## Zr3ON3Br [Cmcm]
DFT (r2SCAN) results
volume: 15.4 Å³ per atom